Computed values

crystal, case, functional, remark, result
"Si(100)-(2×1), with one Cl on each dimer atom", "etch step (*Si)2GeCl2 + Cl2(g) → (*Si)GeCl3 + *SiCl (Cl2 breaking the Ge-Si back bond; once the site has reacted with 1 Cl2; Ge in place of the reacting Si atom), 1.18 nm² cell", HSE06-D3(BJ)//r²SCAN+rVV10, not checked against measurements; includes the strain of a crowded layer, adsorption energy before reaction (negative if bound) -0.19 eV; reaction energy (from the separated reactants to the product) -2.25 eV
otherwise Cl-passivated Si(001)-2×1 surface, "reaction SiCl2(g) → SiCl2* (addition to dangling bonds; the Si atom bridges the two sites) at the two atoms of one dimer (bare Ge and bare Ge), 2.36 nm² supercell", RPBE//r²SCAN+rVV10, not checked against measurements; one of the step's bonds has already formed, adsorption energy before reaction (negative if bound) -0.45 eV
α-cristobalite SiO2(101) with an F coverage of 4.9 nm⁻², "ligand transfer F* + SiCl3(CH3) → Cl* + SiFCl2(CH3), which hands Cl to a top Si atom (originally bonded to 3 O and 1 F), 1.63 nm² supercell", ωB97M-V//r²SCAN+rVV10, not checked against measurements, "adsorption energy before reaction (negative if bound) -0.40 eV; reaction energy (from the separated reactants to the separated products) 0.00 eV; reaction energy (from the separated reactants to the adsorbed products, before desorption) -0.30 eV; desorption energy of the gaseous product 0.30 eV"
"stepped 4H-SiC(0001) surface with bilayer steps, H-terminated except at the reaction site", "reaction SiCl4(g) → SiCl3* + Cl* (dissociative adsorption) at two neighbouring atoms of a step's edge (bare C and bare C), 2.62 nm² supercell", ωB97M-V//r²SCAN+rVV10, not checked against measurements, adsorption energy before reaction (negative if bound) -0.45 eV; reaction energy (from the separated reactants to the product) -1.70 eV